orthorhombic TeOI2 [Pmmn, No. 59] was studied in r²SCAN+D3(BJ), where its effective mass of electrons equals 0.40 mₑ. Within r²SCAN+D3(BJ), tetragonal Ga2Se2Te [I4_1md, No. 109] (remark: doubtful) is found to have an effective mass of electrons of 0.41 mₑ. monoclinic Sb4S2TeSeCl4 [Cm, No. 8] was studied in LDA, where its effective mass of electrons equals 0.51 mₑ. Within BEEF-vdW, Cs2Ca2PAs [I-4m2] is found to have an effective mass of electrons of 0.35 mₑ. triclinic C9H5N [P-1, No. 2] (+1.5% (001) biaxial strain, out-of-plane dimension fixed) was studied in HSE06+D3(BJ), where its effective mass of electrons equals 2.05 mₑ. Within PBEsol, monoclinic BaIn2O4 [P2_1/m, No. 11] (under biaxial strain of +1.6% in the (100) plane) is found to have an effective mass of electrons of 0.32 mₑ. Within mBEEF, triclinic CuS2C2O6H6 [P-1, No. 2] (remark: doubtful) is found to have an effective mass of electrons of 4.73 mₑ. orthorhombic Ba2CdAs2 [Ibam, No. 72] was studied in GLLB-SC, where its effective mass of electrons equals 0.55 mₑ. Within rev-vdW-DF2, monoclinic Pb2BiTaO6 [C2/m, No. 12] (under biaxial strain of -2% in the (100) plane) is found to have an effective mass of electrons of 0.47 mₑ. tetragonal PbHfN2 [P4/nmm, No. 129] (constrained to the BaHfN2 lattice) was studied in PBEsol, where its effective mass of electrons equals 0.27 mₑ. Within PBEsol, rhombohedral Na4CsH5 [R-3m, No. 166] is found to have an effective mass of electrons of 0.53 mₑ. monoclinic Hg2Be3Se3Te2 [Cm, No. 8] (uniaxial ε_[010] = +2%, ε⊥ = 0) was studied in PBEsol, where its effective mass of electrons equals 0.11 mₑ. Within r²SCAN+D3(BJ), tetragonal AuAlS2 [P4_2/m, No. 84] (remark: doubtful: it relaxed to a cell whose proportions differ from the given one's by over 8%) is found to have an effective mass of electrons of 0.51 mₑ. trigonal Ba2SrS3 [P-3m1, No. 164] was studied in PBEsol, where its effective mass of electrons equals 0.42 mₑ. trigonal SrMg2Sb2O8 [P-3, No. 147] (constrained to the SrMg2P2O8 lattice) was studied in HSE06, where its effective mass of electrons equals 0.48 mₑ. triclinic C2INO [P-1, No. 2] was studied in rev-vdW-DF2, where its effective mass of electrons equals 2.01 mₑ.